Calculated properties

We ran PBE0 on thiospinel CuV<sub>2</sub>S<sub>4</sub> and found that its cell parameter a is 9.921 Å. In the lab, it shows a = 9.804 Å (spinel). When coloradoite (HgTe) is calculated with AM05, the cell parameter a is 6.538 Å. As measured, HgTe (F-43m) has a = 6.429 Å (sphalerite, 298 K).